Calculated properties

| Compound | Space group | Functional | Result |
|---|---|---|---|
| TaNb2Ga2 | P4/mbm | r2SCAN | mean net atomic charge of Ta from Bader analysis 0.46 e; mean net atomic charge of Nb from Bader analysis 0.76 e; mean net atomic charge of Ga from Bader analysis -0.99 e |
| ScZr6Rh2 | C2/m | r2SCAN | modulus of rigidity (G) 45.7 GPa; Young's modulus 119 GPa; ν 0.30; mass density 7.15 g/cm^3; bulk modulus of elasticity 99.8 GPa; universal anisotropy index (5G_V/G<sub>R</sub> + K<sub>V</sub>/K<sub>R</sub> − 6) 0.21 |
| orthorhombic VCrMgS<sub>4</sub> | Imma, #74 | r2SCAN | formation energy per atom -1.27 eV/atom |
| hexagonal Cu<sub>2</sub>Zr | P6/mmm, #191 | r2SCAN | ρλ figure of merit along the worst transport axis 15.1 ×10⁻¹⁶ Ω m² |